isolated neutral Ca–Pd atom pair, lowest potential curve found, separated-atom asymptote set to zero by scalar-relativistic Hartree-Fock (remark: not checked against measurements) => V(r = 1.2 Å) 48.93 eV, V(r = 1.3 Å) 31.59 eV, V(r = 1.4 Å) 20.21 eV, V(r = 1.5 Å) 12.84 eV, V(r = 1.6 Å) 8.120 eV, V(r = 1.8 Å) 3.162 eV
an isolated pair of neutral Nb and Mo atoms, lowest electronic state found, relative to the separate atoms by scalar-relativistic PBE0 (remark: not checked against measurements) => V(r = 0.7 Å) 840.4 eV, V(r = 0.8 Å) 508.4 eV, V(r = 0.9 Å) 302.6 eV, V(r = 1 Å) 178.9 eV, V(r = 1.1 Å) 105.4 eV, V(r = 1.2 Å) 61.21 eV